We ran r2SCAN+rVV10 on SrHgNpBr₆ [P312, trigonal] and found that its magnitude of the Br quadrupole coupling constant is 69.8 MHz and its highest nuclear quadrupole resonance frequency of bromine is 38.1 MHz.

When AgBi₂NbO₆ [P2₁/c, monoclinic] is calculated with DFT (r2SCAN), the hole effective mass along [010] is 0.93 m_e, the valence-band hole effective mass at an angle of 9° to a is 1.0 m_e and the mh at 9° to the (001) plane normal is 1.9 m_e.

When CaMg5Sb4 [P-3m1] is calculated with r2SCAN+rVV10, the electric field gradient Vzz at Ca is -0.04 ×10²¹ V/m², the asymmetry parameter of the electric field gradient at Ca is 0.00, the magnitude of the Ca quadrupole coupling constant is 0.039 MHz and the highest nuclear quadrupole resonance frequency of calcium is 0.008 MHz.

We ran DFT (r2SCAN) on BaLaSi₄N₇ [P6₃mc, hexagonal] and found that its K0 is 165 GPa.

When FeNi2Al4 [R-3m] is calculated with DFT (r2SCAN), the unscreened free-electron (Drude) plasma energy is 3.17 eV, the energy of the lowest-lying plasmon is 17.87 eV, the quasi-static Q_LSPR (−ε1/ε2) at 633 nm is 0.19, the solar energy absorption of an opaque layer is 45 %, the fraction of daylight transmitted by a 10-nm-thick film is 30 % and the ⟨ε2^inter⟩ (800–2500 nm) is 36.

When ZrTiSb2 [P21] is calculated with DFT (r2SCAN), the magnitude of the Ti quadrupole coupling constant is 9.77 MHz and the highest nuclear quadrupole resonance frequency of titanium is 2.08 MHz.

When Ti2MnCo [P4/mmm] is calculated with DFT (r2SCAN), the electronic density of states at the Fermi level N(EF) is 0.29 per eV per atom.

When Rb2KUS4 [P2/m] is calculated with r2SCAN+rVV10, the energy above the convex hull is 25 meV per atom, the cohesive energy is 4.20 eV atom⁻¹, the ρ is 4.03 g/cc and the formation energy per atom including spin-orbit coupling is -1.599 eV atom⁻¹.

We ran r2SCAN+rVV10 on Re3Se4Cl [P-1] and found that its electron effective mass along a direction 23° from [11̄0] is 1.2 m_e, its conduction-band effective mass at 22° to the b direction is 1.6 m_e and its electron mass 6° off the ab-plane normal is 5.7 m_e.

When Mn₅Ru₃ [Cmmm, orthorhombic] is calculated with DFT (r2SCAN), the imaginary dielectric function ε2 (interband only) at 3 eV is 23 and the imaginary dielectric function ε2 (interband only) at 5 eV is 8.5.

When Ag₃Mg₄Mo₆O₂₄ [P1̄, triclinic] is calculated with DFT (r2SCAN), the Ag 4d electron count per atom (filled states) is 9.6, the band center ε_4d − EF of occupied Ag states is -2.33 eV, the Mo 4d electron count per atom (filled states) is 3.4, the band center ε_4d − EF of occupied Mo states is -4.94 eV, the O 2p electron count per atom (filled states) is 4.9 and the band center ε_2p − EF of occupied O states is -3.32 eV.

We ran DFT (r2SCAN) on YCoSi₃ [Cmmm, orthorhombic] and found that its imaginary dielectric function ε2 (interband only) at 0.5 eV is 50, its imaginary dielectric function ε2 (interband only) at 0.75 eV is 26, its imaginary dielectric function ε2 (interband only) at 1 eV is 17, its imaginary dielectric function ε2 (interband only) at 1.25 eV is 15, its imaginary dielectric function ε2 (interband only) at 1.5 eV is 12 and its imaginary dielectric function ε2 (interband only) at 2 eV is 14.

When Li₂CeTmSe₄ [P2/m, monoclinic] is calculated with DFT (r2SCAN), the effective mass of electrons along the ab-plane normal is 0.55 m_e, the me* along b is 0.63 m_e and the effective mass of electrons along the crystallographic a axis is 0.74 m_e.

When NiRh₆Zn [C2/m, monoclinic] is calculated with DFT (r2SCAN), the d(log moment)/d(log volume) is 2.19 and the incompressibility K is 245 GPa.

We ran r2SCAN+rVV10 on Na₂TlSbCl₆ [R3, rhombohedral] and found that its splitting of the top two valence bands is 0.79 eV.

We ran DFT (r2SCAN) on Mn₃GaC [Pm3̄m, cubic] and found that its Mn 3d partial density of states at the Fermi level per eV per Mn atom is 0.58, its Ga 4s partial density of states at the Fermi level per eV per Ga atom is 0.028, its Ga 4p partial density of states at the Fermi level per eV per Ga atom is 0.18 and its C 2p partial density of states at the Fermi level per eV per C atom is 0.17.